formula  space group  theory  result
C13H10Cl2N2PdS  P-1  r2SCAN+rVV10  average net Bader charge per N atom -0.58 e; average net Bader charge per H atom 0.08 e; average net Bader charge per Pd atom 0.58 e; average net Bader charge per C atom 0.04 e; average net Bader charge per S atom 0.11 e; average net Bader charge per Cl atom -0.42 e
Rh14FeMn  P4/mmm  r²SCAN  average net Bader charge per Mn atom 0.90 e; average net Bader charge per Fe atom 0.77 e; average net Bader charge per Rh atom -0.12 e
Mo2CaO4  Fd-3m  r2SCAN+U  average net Bader charge per Ca atom 1.59 e; average net Bader charge per Mo atom 1.91 e; average net Bader charge per O atom -1.35 e
Co2HfGa  Fm-3m  r²SCAN  average net Bader charge per Co atom -0.69 e; average net Bader charge per Hf atom 1.46 e; average net Bader charge per Ga atom -0.08 e